According to HISS, Sr2AuIn3 (Cm) has a mean atomic volume of 28 Å³/atom.
At the PET-OMat-S (machine-learned potential) level, Ta8Hg (I4/mmm, tetragonal) shows a mean atomic volume of 19 Å³/atom.
According to DFT (LDA), PtNi3 (R-3m, rhombohedral) (+4.5% shear strain between [1-100] and [0001]) has a magnetization M of 0.5 Bohr magnetons per atom. Experimentally, unstrained Ni0.75Pt0.25 (alloy) has a saturation moment per atom of 0.44 μB.
According to DD-RSH-CAM, Cs2MgH4 (I4/mmm, tetragonal) (+1.6% uniaxial strain along [100]) has a calculated VBM–CBM gap of 5.1 eV.
According to DFT (r2SCAN), SrMgAg2Si2 (P-3m1, trigonal) has a D_calc of 5.118 g/cm^3, a mean NN distance of 2.730 Å, a unit cell dimension a of 4.397 Å, a c lattice constant of 7.439 Å and an average nearest-neighbor distance at the 7-coordinate Ag site of 2.736 Å.
At the PBEsol+SOC level, V4SnTe8 (F-43m, cubic) shows a calculated VBM–CBM gap of 0.0 eV.
At the hybrid DFT (HSE06) level, Ca2In3GaTe8 (Pm, monoclinic) shows a calculated direct gap E_g,dir of 1.753 eV.
According to DFT (PBEsol), ScW5 (Cmmm) has an electron-phonon resistivity at 300 K of 11 μΩ cm.
At the hybrid DFT (HSE06) level, BaLaRuO4 (I4mm, tetragonal) shows an E_f of -2.4 eV atom⁻¹.
At the DFT (PBEsol) level, TaMo2Ga (P4/mmm, tetragonal) shows a lowest zone-centre optic mode frequency (negative when imaginary) of 144.0 cm^-1, a basal-plane ρ_e-ph at 300 K of 43.37 μΩ cm, a phonon contribution to the c-axis resistivity at 300 K of 15.17 μΩ cm, an electron-phonon coupling parameter of 0.446 and an average distance an electron travels between collisions at 300 K of 4.788 nm.
At the PET-OMAD-S (machine-learned potential) level, AgCu2AsTe4 (I-42m, tetragonal) (+1.6% biaxial strain in the (001) plane, other dimensions held) shows an energy relative to the unstrained structure of 4.920 meV per atom and a mean biaxial stress (tension positive) of 1.730 GPa.
According to DFT (r2SCAN), FeCoNi (I4mm, tetragonal) has a lowest zone-centre optic mode frequency (negative when imaginary) of 145.3 cm^-1.
At the DFT (PBEsol) level, Ba2Zn3Ga (Pmm2, orthorhombic) shows a mean atomic volume of 27 Å³/atom.
According to SevenNet-0 (machine-learned potential), W3Ge4 (I4/mmm, tetragonal) has a bulk elastic modulus of 161 GPa.
According to DFT (PBEsol), InGa5Sb6 (P31m, trigonal) has a Voigt–Reuss–Hill shear modulus of 27.75 GPa, a Young's modulus E in the Hill approximation of 70.08 GPa, a C11 of 89.94 GPa, a C12 of 33.20 GPa, a C13 of 23.33 GPa and a C33 of 103.7 GPa.
According to rMS-RPBEl, In3Al3Sb2As4 (P3m1) (remark: doubtful: the gap is so narrow that the bands may be inverted) has an electron band mass of 0.04 m_0.